* tetragonal HfInPtRh (space group I4̄m2): r2SCAN+SOC ΔH_f -0.9 eV atom⁻¹
* rhombohedral GaIn₄PSb₄ (space group R3m): rMS-RPBEl ΔH_f -0.1 eV atom⁻¹
* hexagonal Al₃Ga₂IrSc₃ (space group P6̄2m): HSE06 (remark: doubtful: it includes the strain energy of another functional's geometry) ΔH_f -0.9 eV atom⁻¹
* rhombohedral Pb₅SSe₃Te (space group R3m): HSE06 ΔH_f -0.6 eV atom⁻¹